First-principles data

When Zn diffusion along the (101̄3)[12̄10] symmetric tilt grain boundary in hcp Ru is calculated with RPBE (remark: the same calculation in r2SCAN missed its lab check), the diffusion activation energy along [12̄10], including any defect formation is 2.88 eV, the diffusion activation energy along [303̄2̄], including any defect formation is 4.48 eV, the activation energy in the easiest direction minus the bulk value is -1.52 eV and the difference between grain-boundary and bulk activation energies plus segregation energy (lowest-barrier direction) is -2.12 eV. We ran DFT-PBEsol on platinum diffusion along the CSL heterointerface of Cu(111) and Ta-terminated TaN(0001) in the WC structure (matched at 4:3 surface cells, rotated by 30°, TaN strained by -0.6% and -0.6%) (remark: the same calculation in r2SCAN missed its lab check; an idealized interface; may depend on the cell's width) and found that its diffusion activation energy along [1̄01], including any defect formation is 1.52 eV, its diffusion activation energy along [12̄1], including any defect formation is 1.52 eV, its activation energy in the easiest direction minus the bulk value is -0.91 eV and its difference between grain-boundary and bulk activation energies plus segregation energy (lowest-barrier direction) is -1.34 eV. We ran RPBE on Cl diffusion along the Σ9 (114)[1-10] symmetric tilt grain boundary in fcc Cu (remark: the same calculation in r2SCAN missed its lab check) and found that its diffusion activation energy along [11̄0], including any defect formation is 0.93 eV and its diffusion activation energy along [221̄], including any defect formation is 1.26 eV. We ran RPBE on Cl diffusion along the Σ11 (113)[1-10] symmetric tilt grain boundary in bcc Mo (remark: the same calculation in r2SCAN missed its lab check) and found that its diffusion activation energy along [11̄0], including any defect formation is 0.87 eV, its diffusion activation energy along [332̄], including any defect formation is 3.36 eV, its activation energy in the easiest direction minus the bulk value is -2.12 eV and its difference between grain-boundary and bulk activation energies plus segregation energy (lowest-barrier direction) is -4.33 eV. We ran DFT (r2SCAN) on cobalt diffusion along the Σ5 (310)[001] symmetric tilt grain boundary in fcc iridium (remark: this method missed its lab check) and found that its diffusion activation energy along [001], including any defect formation is 2.06 eV, its diffusion activation energy along [13̄0], including any defect formation is 2.36 eV, its activation energy in the easiest direction minus the bulk value is -2.01 eV and its difference between grain-boundary and bulk activation energies plus segregation energy (lowest-barrier direction) is -2.12 eV. When Ti diffusion along the coincidence interface of Rh(111) with N-terminated TiN(111) (matched at 16:13 surface cells, rotated by 13.9°, TiN strained by -0.4% and -0.4%) is calculated with DFT-PBEsol (remark: the same calculation in r2SCAN missed its lab check; an idealized interface), the diffusion activation energy along [1̄01], including any defect formation is 2.98 eV, the diffusion activation energy along [12̄1], including any defect formation is 2.98 eV, the activation energy in the easiest direction minus the bulk value is -1.09 eV and the difference between grain-boundary and bulk activation energies plus segregation energy (lowest-barrier direction) is -2.54 eV. When grain-boundary diffusion of Mo in the Σ9 (114)[11̄0] symmetric tilt boundary of bcc W is calculated with RPBE (remark: the same calculation in r2SCAN missed its lab check), the diffusion activation energy along [11̄0], including any defect formation is 2.62 eV, the diffusion activation energy along [221̄], including any defect formation is 3.25 eV, the activation energy in the easiest direction minus the bulk value is -2.20 eV and the difference between grain-boundary and bulk activation energies plus segregation energy (lowest-barrier direction) is -2.38 eV. When Ru diffusion along the Σ11 symmetric tilt grain boundary of fcc Rh with boundary plane (113) and tilt axis [11̄0] is calculated with DFT (r2SCAN) (remark: this method missed its lab check), the diffusion activation energy along [11̄0], including any defect formation is 2.55 eV. When O diffusion along the coincidence interface of Ru(0001) with Ta-terminated WC-type TaN(0001) (matched at 16:13 surface cells, rotated by 13.9°, TaN strained by 2.2% and 2.2%) is calculated with RPBE (remark: the same calculation in r2SCAN missed its lab check; an idealized interface), the diffusion activation energy along [21̄1̄0], including any defect formation is 1.95 eV, the diffusion activation energy along [011̄0], including any defect formation is 1.95 eV, the activation energy in the easiest direction minus the bulk value is 0.96 eV and the difference between grain-boundary and bulk activation energies plus segregation energy (lowest-barrier direction) is -2.65 eV. We ran DFT-PBEsol on Si diffusion along the Σ11 symmetric tilt grain boundary of fcc Al with boundary plane (332) and tilt axis [11̄0] (remark: the same calculation in r2SCAN missed its lab check) and found that its diffusion activation energy along [11̄0], including any defect formation is 0.60 eV, its diffusion activation energy along [113̄], including any defect formation is 1.15 eV, its activation energy in the easiest direction minus the bulk value is -0.67 eV and its difference between grain-boundary and bulk activation energies plus segregation energy (lowest-barrier direction) is -0.92 eV. We ran DFT (r2SCAN) on P diffusion along the coincidence interface of Rh(111) with O-terminated α-quartz SiO2(0001) (matched at 13:4 surface cells, rotated by 13.9°, SiO2 strained by -1.5% and -1.5%) (remark: this method missed its lab check; an idealized interface; metastable, as the host can rebuild around the defect) and found that its diffusion activation energy along [1̄01], including any defect formation is 1.81 eV, its diffusion activation energy along [12̄1], including any defect formation is 1.81 eV, its activation energy in the easiest direction minus the bulk value is -0.27 eV and its difference between grain-boundary and bulk activation energies plus segregation energy (lowest-barrier direction) is -2.02 eV.